First-principles data

Formula  System  Theory  Remark  Barrier for the whole wall to move one step, with oxygen staying in its cation tetrahedron [mJ/m²]
180° domain wall of (100) orientation in ZrO2 in its polar orthorhombic Pca2_1 structure  tetragonal pattern kept, polar layers shifted by half a cell, +1% biaxial strain perpendicular to the polar axis  LDA on r2SCAN+rVV10 geometries  not checked against measurements  20.7